- SrAsH (P21/m): PET-OMat-S (machine-learned potential) E_f -0.72 eV atom⁻¹
- Ge3S2Te (P-3m1): WC (remark: doubtful: it includes the strain energy of another functional's geometry) E_f -0.23 eV atom⁻¹
- Sc2SnSi3O11 (P1): r2SCAN+D3(BJ) E_f -2.91 eV atom⁻¹
- Ta3ZrC4 (Pmmm): PET-MAD-S 1.6 (machine-learned potential) E_f -0.81 eV atom⁻¹
- Cd5ZnS5Se (P3m1): vdW-DF3-opt1 (remark: doubtful: it includes the strain energy of another functional's geometry) E_f -0.69 eV atom⁻¹
- MgZnS2 (R-3m): DFT-PBEsol E_f -0.86 eV atom⁻¹
- ScPdCuZn (F-43m): MACE-MPA-0 (machine-learned potential) E_f -0.50 eV atom⁻¹
- Si2STeSe2 (Cm): rVV10 E_f -0.32 eV atom⁻¹
- Hf4SiC2As (P-6m2): DFT-r2SCAN E_f -0.99 eV atom⁻¹
- LiHgI3 (C2/m): optB88-vdW E_f -1.10 eV atom⁻¹
- Mg3HgSe2Te2 (P3m1): DFT-r2SCAN E_f -0.99 eV atom⁻¹
- RbK2ScBr6 (R3): DFT-HSE06 E_f -1.97 eV atom⁻¹
- TiPtNiAl (F-43m): RPA@r2SCAN E_f -0.78 eV atom⁻¹
- InSb3SeTe5 (Pm): PET-OMat-S+D3(BJ) (machine-learned potential) E_f -0.19 eV atom⁻¹
- TaRuRhAl (I-4m2): r2SCAN+SOC E_f -0.78 eV atom⁻¹
- MgHg3S4 (P-4m2): DFT-PBEsol E_f -0.48 eV atom⁻¹
- GeSiO4 (I-4): DFT-HSE06 E_f -2.35 eV atom⁻¹
- La2CuBiS5 (Ima2): DFT-PBEsol E_f -1.41 eV atom⁻¹
- In2GaAlAs4 (R3m): SCAN (remark: doubtful: it includes the strain energy of another functional's geometry) E_f -0.38 eV atom⁻¹
- CaMgLa2 (Pmm2): r2SCAN+SOC E_f 0.01 eV atom⁻¹
- InGa5BN7 (R3m): DFT-HSE06 E_f -0.32 eV atom⁻¹
- MgHgSe2 (I-42d): DFT-PBEsol E_f -0.70 eV atom⁻¹
- MgHgSn2As4 (I-4): SCAN (remark: doubtful: it includes the strain energy of another functional's geometry) E_f -0.19 eV atom⁻¹
- NaZr2SbTe2 (R-3m): BEEF-vdW E_f -0.80 eV atom⁻¹